the gas-phase dissociative electron attachment e⁻ + TiHCl → TiCl⁻ + H by r2SCAN-D4//ωB97X-D3(BJ) (remark: not checked against measurements) -> thermochemical threshold at 0 K 1.80 eV
gas-phase dissociative electron attachment e⁻ + Co(MeCp) → Co⁻ + MeCp by ωB97M-V//ωB97X-D3(BJ) (remark: not checked against measurements) -> thermochemical threshold at 0 K 1.92 eV